Simulation summary

At the r²SCAN level, Sr2Pd6BiP (Pmmn) shows a DOS(E_F) of 0.27 per eV per atom. According to r²SCAN, orthorhombic InSc₃Zn (Cmcm) has a DOS(E_F) of 0.52 per eV per atom. At the r²SCAN level, Hf4AuInC2 (P-6m2) shows a DOS(E_F) of 0.62 per eV per atom. At the r²SCAN level, tetragonal Cu₆Ge₂Mg (P4/mmm) shows a DOS(E_F) of 0.28 per eV per atom. According to r²SCAN, hexagonal GeRh₃Y₂ (P6₃/mmc) has a DOS(E_F) of 0.67 per eV per atom. According to r²SCAN, trigonal Cr₃Fe₂V₄ (P3̄m1) has a DOS(E_F) of 0.71 per eV per atom. According to r2SCAN+rVV10, trigonal Ag₂Cl₉Rb₃Rh (P3̄m1) has a DOS(E_F) of 0.19 per eV per atom. At the r²SCAN level, Sc5NbRu6 (Immm) shows a DOS(E_F) of 0.56 per eV per atom. At the r²SCAN level, monoclinic Ca₂Pt₂Sn₃ (C2/m) shows a DOS(E_F) of 0.40 per eV per atom. According to r²SCAN, monoclinic NiP₃W₂ (C2/m) has a DOS(E_F) of 0.37 per eV per atom. At the r²SCAN level, rhombohedral Mo₃Ti₂V₂ (R3̄m) shows a DOS(E_F) of 0.93 per eV per atom. According to r²SCAN, orthorhombic Co₂InSc₈ (Imm2) has a DOS(E_F) of 0.53 per eV per atom.